Relaxed structures from a DFT study of the aqueous cleavage of the Si-O bond of Si(CH2CH2CF3)(CH3)2-OSiH3 (a cluster model of a silylated oxide or low-k film) by acid hydrolysis with H3O⁺; 3 further explicit waters

They can include metastable forms and fragments. Learned potentials proposed many of the starting structures.

The reactants' complex (5 C, 3 F, 22 H, 5 O and 2 Si atoms, charge +1, singlet), relaxed in B3LYP-D4 in a continuum of water:
37
pbc="F F F"
C 0.372 -2.841 1.031
Si -0.387 -1.822 -0.322
C -1.043 -2.855 -1.723
C 0.822 -0.526 -0.921
C 0.221 0.495 -1.891
C 1.233 1.469 -2.438
F 2.21 0.863 -3.158
F 0.666 2.383 -3.265
F 1.865 2.176 -1.469
O -1.688 -0.966 0.351
Si -3.341 -1.011 0.175
O -0.382 3.105 0.847
O 2.284 2.941 1.574
O 1.555 0.534 2.717
O -0.86 0.916 2.041
H -0.346 -3.583 1.416
H 0.694 -2.202 1.869
H 1.256 -3.382 0.654
H -1.794 -3.581 -1.37
H -1.503 -2.232 -2.507
H -0.216 -3.422 -2.182
H 1.244 -0.014 -0.041
H 1.657 -1.067 -1.4
H -0.562 1.096 -1.404
H -0.239 0.008 -2.765
H -3.854 -2.354 0.534
H -3.711 -0.697 -1.225
H -3.894 0.011 1.092
H -0.75 1.799 1.507
H -0.476 3.05 -0.117
H 0.591 3.154 1.015
H 2.598 3.609 2.205
H 2.944 2.938 0.861
H 1.95 -0.217 2.247
H 1.954 1.342 2.312
H 0.105 0.676 2.343
H -1.174 0.206 1.408

The products' complex (5 C, 3 F, 22 H, 5 O and 2 Si atoms, charge +1, singlet), relaxed in B3LYP-D4 in a continuum of water:
37
pbc="F F F"
C -1.12 1.587 2.666
Si -0.236 1.636 1.034
C 0.248 3.354 0.514
C 1.265 0.511 1.003
C 0.942 -0.952 1.323
C 2.117 -1.883 1.169
F 3.167 -1.555 1.957
F 1.795 -3.164 1.473
F 2.602 -1.912 -0.104
O -0.244 0.384 -2.429
Si 0.822 1.296 -3.319
O -1.735 -2.976 -0.294
O -1.352 1.017 -0.083
O -2.882 -0.885 0.467
O 0.252 -2.23 -2.026
H -0.462 1.958 3.47
H -1.427 0.561 2.924
H -2.022 2.22 2.643
H 0.707 3.352 -0.488
H -0.63 4.021 0.489
H 0.98 3.778 1.221
H 2.008 0.907 1.716
H 1.719 0.591 0.001
H 0.155 -1.345 0.662
H 0.587 -1.071 2.358
H 0.915 0.784 -4.708
H 0.284 2.674 -3.314
H 2.174 1.277 -2.706
H -0.052 -0.585 -2.311
H -1.021 -2.75 -0.942
H -2.343 -3.568 -0.765
H -2.994 -0.928 1.434
H -0.993 0.826 -0.992
H -2.407 -1.775 0.152
H -2.244 -0.072 0.253
H 1.124 -2.326 -1.607
H 0.301 -2.757 -2.841

An intermediate (5 C, 3 F, 22 H, 5 O and 2 Si atoms, charge +1, singlet), relaxed in B3LYP-D4 in a continuum of water:
37
pbc="F F F"
C 0.771 1.768 1.551
Si 0.301 -0.023 1.291
C -0.469 -1.081 2.622
C 0.613 -0.791 -0.399
C 0.81 0.253 -1.504
C 1.224 -0.344 -2.824
F 2.403 -1.007 -2.757
F 1.37 0.596 -3.786
F 0.321 -1.243 -3.308
O -1.55 0.52 0.704
Si -2.472 1.892 1.026
O -2.929 -1.341 -0.325
O 2.154 -0.525 1.964
O 4.084 0.226 0.324
O -2.683 -0.812 -2.962
H 1.858 1.909 1.474
H 0.464 2.102 2.555
H 0.303 2.432 0.809
H -1.008 -0.437 3.335
H -1.211 -1.761 2.173
H 0.258 -1.683 3.185
H 1.497 -1.442 -0.335
H -0.241 -1.44 -0.647
H 1.596 0.98 -1.247
H -0.114 0.822 -1.689
H -3.881 1.518 0.777
H -2.267 2.28 2.437
H -2.059 2.99 0.126
H -2.849 -1.229 -1.31
H -2.558 -2.215 -0.127
H -2.086 -0.269 0.292
H 2.909 -0.234 1.367
H 2.293 -1.47 2.139
H 4.359 1.147 0.461
H 3.74 0.205 -0.584
H -3.192 -1.372 -3.569
H -1.759 -0.923 -3.238
